First-principles data

When the (110) surface of Ir4Ni5 (space group I4/mmm) (22.0 Å film) is calculated with r2SCAN+rVV10, the electronic density of states near the Fermi level (within about 0.2 eV) is 1.464 states/eV per atom. We ran LDA on a (110) film of MgTaPt2 (about 12 Å thick) and found that its electronic density of states near the Fermi level (within about 0.2 eV) is 0.614 states/eV per atom. When the (100) surface of KMnTe2 (space group I-4m2) (8.5 Å film) is calculated with HSE06, the electronic density of states near the Fermi level (within about 0.2 eV) is 0.180 states/eV per atom, the spin polarization P close to the Fermi level is 98.71 % and the maximum spin magnetic moment on a single atom is 4.363 μ_B. We ran r²SCAN on Ti4CrN5 (space group I4/mmm) (remark: not the ground state) and found that its electronic density of states near the Fermi level (within about 0.2 eV) is 0.352 states/eV per atom, its spin polarization P close to the Fermi level is -12.87 % and its maximum spin magnetic moment on a single atom is 2.413 μ_B. When tetragonal Ti2NbZn(100) (space group I4/mmm, No. 139) (film 5.9 angstroms in thickness) is calculated with LDA (VWN), the electronic density of states near the Fermi level (within about 0.2 eV) is 1.435 states/eV per atom. When tetragonal MnIr4(001) (space group I4/m, No. 87) (film 5.7 angstroms in thickness) is calculated with HSE06 (remark: not the ground state), the electronic density of states near the Fermi level (within about 0.2 eV) is 0.705 states/eV per atom, the spin polarization P close to the Fermi level is 11.71 % and the maximum spin magnetic moment on a single atom is 4.444 μ_B. When hexagonal YRhIn(10-10) (space group P-62m, No. 189) (film 19.2 angstroms in thickness) is calculated with r²SCAN, the electronic density of states near the Fermi level (within about 0.2 eV) is 0.617 states/eV per atom. We ran BEEF-vdW on orthorhombic Ba2Pt3(110) (space group Cmce, No. 64) (film 9.7 angstroms in thickness) and found that its electronic density of states near the Fermi level (within about 0.2 eV) is 0.400 states/eV per atom. When orthorhombic SnGeTe3 (space group Ima2, No. 46) is calculated with LDA, the electronic density of states near the Fermi level (within about 0.2 eV) is 0.390 states/eV per atom, the shear modulus (VRH average) is 17.37 GPa, the aggregate Young's modulus Y (VRH) is 44.32 GPa, the Voigt-Reuss-Hill Poisson ratio ν_VRH is 0.276, the isotropic aggregate V_P is 3.004 km/s and the transverse elastic wave velocity in the polycrystal is 1.672 km/s. We ran r2SCAN+SOC on monoclinic Ta4Nb2C5(110) (space group C2/m, No. 12) (film 13.5 angstroms in thickness) and found that its electronic density of states near the Fermi level (within about 0.2 eV) is 0.397 states/eV per atom. We ran HSE06 on a (001) film of Hf2Zn3 (about 8 Å thick, with Hg for the outermost Zn) and found that its electronic density of states near the Fermi level (within about 0.2 eV) is 0.659 states/eV per atom. We ran r²SCAN on tetragonal Nb2FePd (space group P4/mmm, No. 123) and found that its electronic density of states near the Fermi level (within about 0.2 eV) is 0.821 states/eV per atom and its Fermi velocity averaged over the Fermi surface is 3.609 10⁵ m/s.